1. La2MgPtO6 (P21/c), O vacancy, site 4e at 0.34 0.21 0.04, in the growth that favours it most: r2SCAN with HSE06 band edges (remark: further charges may be stable) E_f(q = +2, E_F = E_VBM) 0.13 eV, E_f(q = +1, E_F = E_VBM) 0.60 eV, E_f(q = 0, E_F = E_VBM) 1.75 eV
2. YAl7N8 (Cm), Y vacancy, in the growth that favours it most: r2SCAN with HSE06 band edges E_f(q = +3, E_F = E_VBM) 1.67 eV, E_f(q = +2, E_F = E_VBM) 3.50 eV, E_f(q = 0, E_F = E_VBM) 4.61 eV, E_f(q = -1, E_F = E_VBM) 6.76 eV, E_f(q = -2, E_F = E_VBM) 9.33 eV, E_f(q = -3, E_F = E_VBM) 12.42 eV
3. strontium gallium oxide Sr3Ga4O9 (#2), O self-interstitial (O(i)), optimal growth conditions for forming the defect: r2SCAN with HSE06 band edges (remark: further charges may be stable) E_f(q = +2, E_F = E_VBM) 0.61 eV, E_f(q = +1, E_F = E_VBM) 0.59 eV, E_f(q = 0, E_F = E_VBM) 1.73 eV, E_f(q = -1, E_F = E_VBM) 4.38 eV, E_f(q = -2, E_F = E_VBM) 6.97 eV
4. cesium erbium zinc selenide CsErZnSe3 (#63), F-for-Se substitution (F(Se)), 8f (0, 0.38, 0.56), growth conditions giving the lowest defect formation energy: r2SCAN+rVV10 with HSE06 band edges E_f(q = +1, E_F = E_VBM) -0.25 eV, E_f(q = 0, E_F = E_VBM) 1.96 eV, E_f(q = -1, E_F = E_VBM) 3.92 eV
5. P2N6H10S (#14), S on the N site (S(N)), position 4e, fractional coordinates 0.17, 0.62, 0.68, with the crystal's decomposition phases as atomic reservoirs: r2SCAN+rVV10 with HSE06 band edges E_f(q = +1, E_F = E_VBM) -0.17 eV, E_f(q = 0, E_F = E_VBM) 2.16 eV, E_f(q = -1, E_F = E_VBM) 5.17 eV
6. Zn2TeSe (#160), Te on the Se site (Te(Se)), optimal growth conditions for forming the defect: r2SCAN+rVV10 with HSE06 band edges (remark: Its formation energy is below zero at every Fermi level, so either the crystal takes up this defect in bulk, or a competing phase that would limit it isn't listed) E_f(q = 0, E_F = E_VBM) -0.18 eV
7. lead zirconium titanium oxide Pb3ZrTi2O9 (#25), Al-for-Zr substitution (Al(Zr)), optimal growth conditions for forming the defect: r2SCAN with HSE06 band edges (remark: further charges may be stable) E_f(q = +1, E_F = E_VBM) 1.73 eV, E_f(q = 0, E_F = E_VBM) 1.13 eV, E_f(q = -1, E_F = E_VBM) 1.59 eV
8. Ca5Al2Sb6 (Pbam), Al vacancy, in the growth that favours it most: r2SCAN+rVV10 with HSE06 band edges E_f(q = +1, E_F = E_VBM) 0.51 eV, E_f(q = 0, E_F = E_VBM) 1.07 eV, E_f(q = -1, E_F = E_VBM) 1.69 eV